[r2SCAN+U] AgNiF3 (Cmcm): RMS atomic displacement (Ag, a axis, 298 K) = 0.125 Å, b-axis RMS displacement of Ag at 298 K = 0.113 Å, u_rms,∥c(Ag, 298 K) = 0.112 Å, RMS atomic displacement (Ni, a axis, 298 K) = 0.084 Å, b-axis RMS displacement of Ni at 298 K = 0.096 Å, u_rms,∥c(Ni, 298 K) = 0.082 Å